* hydroxylated anatase TiO₂(001) at a terminal OH coverage of 4.7 nm⁻², Ti atom (in I3Ti; bonded to 3 I, and to 2 O of the surface) of the adsorbed product of the step O-H* + TiI4 → O-TiI3* + HI, coverage 0.78 per nm²: HSE06 ΔSCF on r2SCAN+rVV10 geometries (remark: its lab check passed, but had no case like this; the real surface's full reconstruction is left out; the product may have lower forms; less sure for a transition metal in a compound) ΔE_B(Ti 2p3/2) relative to the substrate line -1.46 eV
* bare (100) face of TiN, surface Ti atom (bonded to 5 N, and to O of the adsorbate; 0.1 Å above the adsorbate-free surface's top heavy atom; one of 2 alike) beside intact adsorbed SO2, coverage 0.86 per nm²: RPBE ΔSCF on r2SCAN+rVV10 geometries (remark: its lab check passed, but had no case like this) ΔE_B(Ti 2p3/2) relative to the substrate line 0.51 eV
* bare Mo(110), Ti atom (in Br4Ti; bonded to 4 Br, and to 4 Mo of the surface) of reacted TiBr4 (split into Br2Ti (on Mo) and 2 × Br (on Mo)), coverage 0.89 per nm²: r2SCAN ΔSCF on r2SCAN+rVV10 geometries (remark: not checked against measurements; other products may be lower; less sure for a transition metal in a compound) XPS chemical shift of Ti 2p3/2 vs. Ti bonded to 4 Br in TiBr₄(g) (adsorbate-free surface work function added) -5.31 eV, Ti 2p3/2 binding-energy shift excluding final-state relaxation, with the pre-adsorption surface work function added (reference: Ti bonded to 4 Br in gas-phase TiBr₄) -2.09 eV, final-state (FS) term of the Ti 2p3/2 CLS (ref. Ti bound to 4 Br in TiBr₄ gas, adsorbate-free surface WF added) -3.22 eV